gas-phase formation of In(CH₃)₂Br and CH₄ from In(CH₃)₃ and HBr by protonolysis | transition-state theory with Eckart tunneling on ωB97M-V//ωB97X-D3(BJ) (remark: this method missed its lab check on rates) | decadic logarithm of the fraction of reactive collisions in the infinite-pressure limit at 100 °C: -5.2 | decadic logarithm of the fraction of reactive collisions in the infinite-pressure limit at 200 °C: -5.0 | decadic logarithm of the fraction of reactive collisions in the infinite-pressure limit at 300 °C: -4.8 | decadic logarithm of the fraction of reactive collisions in the infinite-pressure limit at 400 °C: -4.6
gas-phase reaction MoH2Cp2 + HOSiH2OSiH2OH → MoH(OSiH2OSiH2OH)Cp2 + H2, path: direct proton transfer from the second OH; second reactant: a molecular model of a pair of neighbouring silanols; surface modeled: silica | transition-state theory with Eckart tunneling on ωB97M-V//ωB97X-D3(BJ) (remark: not checked against measurements) | decadic logarithm of the fraction of reactive collisions in the infinite-pressure limit at 100 °C: -28.7 | decadic logarithm of the fraction of reactive collisions in the infinite-pressure limit at 200 °C: -24.1 | decadic logarithm of the fraction of reactive collisions in the infinite-pressure limit at 300 °C: -21.1 | decadic logarithm of the fraction of reactive collisions in the infinite-pressure limit at 400 °C: -19.0